## Mg3Te2Se in Cc
r²SCAN results
net magnetization: 0.00 μ_B/atom

## LiLa4NiO8 in Cmmm
HSE results
net magnetization: 0.00 μ_B/atom

## Co4Zn3 in I4/mmm
r²SCAN results
net magnetization: 0.95 μ_B/atom

## CaMgSi2O6 diopside
r²SCAN results
net magnetization: 0.00 μ_B/atom

## 1T-ZrTe2
r2SCAN+rVV10 results
net magnetization: 0.00 μ_B/atom

## Co4InGe3 in R3
r²SCAN results
net magnetization: 0.38 μ_B/atom

## ZrTa2N in P4/nmm
r²SCAN results
net magnetization: 0.00 μ_B/atom

## Co2Ge in Pnma
r²SCAN results
remark: the magnetic order is undecided
net magnetization: 0.57 μ_B/atom